Simulation summary

When AlRuHf<sub>4</sub>C<sub>2</sub> (P-6m2) is calculated with PBEsol+DMFT, the maximum long-time d-shell magnetic moment in the paramagnetic phase is 0.154 Bohr magnetons, the largest instantaneous d-electron local moment is 1.491 Bohr magnetons and the ratio of the quasiparticle effective mass to the band mass is 1.090. We ran DFT (PBEsol) on RuPdSrGe<sub>2</sub> (I-4m2) (lattice parameters set to SrNiRuGe<sub>2</sub> values) and found that its basal-plane resistivity due to electron-phonon scattering at 300 K is 22.09 micro-ohm cm, its ρ<sub>ph</sub>(300 K) along c is 11.61 micro-ohm cm, its λ<sub>ep</sub> is 0.218 and its electronic MFP λ<sub>e</sub> (T = 300 K) is 12.40 nm.